First-principles data

1. Ge₃Si₅ in I4̄2m, no. 121, Sn_Ge (site 1 of 2), 1 in 24: TASK calculated largest gap near EF 0.993 eV, calculated HOMO-LUMO gap 0.993 eV
2. La₂CoAg(010) surface in P2₁/m, no. 11, 11.1 Å film: mBEEF DOS within ~0.2 eV of EF 0.896 states/eV per atom